Ni4Co2Fe3Mn3 (#99)
functional: PBEsol
unit-cell parameter a: 2.438 Å
unit-cell edge length c: 21.14 Å